DFT results

PBE+D3(BJ) run on trigonal WMoS3Se in P3m1, uniaxial strain ε = -2.4% along [0001] finished: strain energy = 2.664 meV per atom, uniaxial stress (tension positive) = -1.943 GPa
r2SCAN+D3(BJ) run on TiF2Cl2 in Cmmm, -1% biaxial strain in the (010) plane finished: mean atomic volume = 22.1 Å3/atom
PET-OMAD-S (machine-learned potential) run on rhombohedral GaAlAsBi in R3m, under biaxial strain of -0.5% in the (11-20) plane finished: strain energy = 0.367 meV per atom, avg. in-plane stress (+ = tension) = -0.451 GPa
SevenNet-l3i5 (machine-learned potential) run on tetragonal Al2TaNbO8 in I-4 finished: bulk modulus B = 221 GPa
PBE+U run on triclinic CsRb3MnO4 in P-1 finished: formation energy per atom = -1.65 eV atom⁻¹
PBEsol run on cubic Al4As3P in P-43m finished: mean atomic volume = 22.3 Å3/atom
r2SCAN run on NbMo2 in P-3m1 finished: mean atomic volume = 16.3 Å3/atom
PBE run on rhombohedral Li2Co3NbO8 in R-3m, uniaxial strain ε = -2% along [1-100] finished: mean atomic volume = 9.8 Å3/atom